Computed values

Crystal, Space group, Case, Theory, Result
trigonal Sn5S6Te4, No. 156, -0.8% isotropic strain within the (0001) plane, rev-vdW-DF2, mean atomic volume 26.0 Å3/atom
tetragonal AgZn5, No. 140, -, DFT (r2SCAN), theoretical bandgap energy 0.00 eV
orthorhombic Ti5Co6Cu, No. 71, +3% strain applied along the [001] axis, rMS-RPBEl, density of states within about 0.4 eV of the Fermi energy 0.934 states/eV per atom
trigonal Cs6OSe2, No. 164, at 1 GPa, DFT (r2SCAN), mean atomic volume 36.9 Å3/atom